Q: What does LAK give for Pb3GeSe4 (I4/mmm)?
A: The volume is 30 Å³/atom.

Q: What does SG4 give for Hf4NbGa3 (I4/mmm)?
A: The volume is 18 Å³/atom.

Task: estimate the DFT-r2SCAN result for Zr6FeHg5 (Immm).
Answer: density of states within about 0.4 eV of the Fermi level 0.718 states/eV per atom

Task: estimate the rMS-RPBEl result for SrCaIrGaO6 (Cm) (+2% uniaxial strain along [001]).
Answer: net magnetic moment 0.2 μB/atom

Task: estimate the DFT-HSE06 result for wurtzite magnesium monosulfide (started as wurtzite).
Answer: theoretical smallest direct gap 4.538 eV

Task: estimate the MS-B86bl result for C54 titanium disilicide (+0.75% shear strain between [100] and [001]).
Answer: theoretical band gap 0.0 eV
Measurements on unstrained TiSi2 (face-centred orthorhombic, Fddd) find a band gap of 0 eV (a metal, no gap).

Task: estimate the DFT-r2SCAN result for Ag5Au3 (P2/m).
Answer: formation energy -0.1 eV/atom

Task: estimate the DFT-PBEsol result for Si3Sb4 (C2/m) (at 7.5 GPa).
Answer: reflectance at 589 nm 79.45 %, refractive index at 589 nm 3.298, extinction coefficient at 589 nm 6.761, refractive index at 193 nm 0.395 and extinction coefficient at 193 nm 2.602

Q: What does DFT-r2SCAN give for InBP2 (P3m1)?
A: The formation energy is 0.1 eV/atom.

Task: estimate the DFT-HSE06 result for RbNaZnSe2 (C2/c).
Answer: theoretical smallest direct gap 2.816 eV

Q: What does DD-r2SCANH give for sodium hexafluorozirconate(IV) (P-31m)?
A: The theoretical smallest direct gap is 13.30 eV.

Task: estimate the MACE-MPA-0 (machine-learned potential) result for Sr3Mg2Bi4 (C2/m).
Answer: shear modulus (Hill average) 15.97 GPa, Young's modulus (Hill average) 40.53 GPa, Poisson's ratio (Hill average) 0.269, longitudinal speed of sound in a polycrystal 2.864 km/s, transverse speed of sound in a polycrystal 1.609 km/s and elastic Debye temperature 164.0 K

Task: estimate the MACE-MPA-0 (machine-learned potential) result for LaTa2Si2C (P4/mmm).
Answer: formation energy -0.7 eV/atom

Task: estimate the DFT-PBEsol result for hemusite (Cu6SnMoS8) (at 4 GPa).
Answer: volume 18 Å³/atom

Q: What does Stillinger-Weber (force field) give for Cd3Hg3S2Se4 (P3m1) (remark: without LO-TO splitting)?
A: The highest zone-center phonon frequency is 359 cm-1.

Task: estimate the LAK result for Hf2TlC MAX phase.
Answer: density of states within about 0.2 eV of the Fermi level 0.221 states/eV per atom

Q: What does DD-r2SCANH give for AgH2OCl (Pmma) (-2% biaxial strain in the (001) plane)?
A: The theoretical smallest direct gap is 4.311 eV and the median energy of the optical transitions is 11.94 eV.

Q: What does DFT (LDA) give for Au3Ge (Imm2)?
A: The density of states within about 0.2 eV of the Fermi level is 0.349 states/eV per atom, the mean Fermi velocity is 7.786 10⁵ m/s and the energy relative to the Pmmn structure is 3.70 meV/atom.

Q: What does rev-vdW-DF2 give for GeAsSe (Pnna) (+2.25% biaxial strain in the (001) plane, other dimensions held)?
A: The theoretical band gap is 1.1 eV.

Task: estimate the SevenNet-l3i5 (machine-learned potential) result for Nb2Co4Al3 (P-3m1).
Answer: elastic constant C11 275.8 GPa, elastic constant C12 151.7 GPa, elastic constant C13 130.0 GPa, elastic constant C33 318.9 GPa and elastic constant C44 25.15 GPa

Q: What does DFT (LDA) give for Sb4TeSe3Cl4 (P3m1)?
A: The mean electron effective mass is 0.21 m_e.

Q: What does rVV10 give for C3H6N2S (P21/c) (at 2 GPa) (remark: without LO-TO splitting)?
A: The highest zone-center phonon frequency is 3403 cm-1.

Q: What does PET-OMAD-S (machine-learned potential) give for Ta8Mg (I4/mmm)?
A: The bulk modulus is 155 GPa.

Task: estimate the PET-OMAD-S (machine-learned potential) result for MgCdZn2S4 (R3m) (-0.75% biaxial strain in the (0001) plane).
Answer: energy relative to the unstrained cell 0.834 meV/atom and mean in-plane stress, positive in tension -0.855 GPa

Q: What does DFT-r2SCAN give for Ba2Bi2O7 (C2/m) (remark: doubtful)?
A: The hole mass (harmonic mean over directions) is 2.387 m_e.

Task: estimate the MS-B86bl result for IrRhGe4 (P4/mmm).
Answer: formation energy -0.3 eV/atom

Task: estimate the DFT (LDA) result for Ag2CdGeTe3S (Cm) (Cm order with 50% unlike pairs) (remark: doubtful: it includes the strain energy of another functional's geometry).
Answer: formation energy -0.1 eV/atom

Task: estimate the DFT-r2SCAN result for Co2Pt4AuPd (P4mm).
Answer: density of states within about 0.2 eV of the Fermi level 0.926 states/eV per atom, spin polarisation near the Fermi level -44.43 % and largest spin moment on one atom 2.211 μB

Q: What does r2SCAN+rVV10 give for CaY3Al8 (R3m)?
A: The density of states within about 0.4 eV of the Fermi level is 0.498 states/eV per atom.

Task: estimate the DFT-PBEsol result for VAu (P4/mmm).
Answer: volume 15 Å³/atom

Q: What does DFT-PBEsol give for CaAg2S2 (I41/amd)?
A: The mean electron effective mass is 0.19 m_e.

Task: estimate the DFT-r2SCAN result for LiRuS3 (R-3).
Answer: theoretical band gap 0.0 eV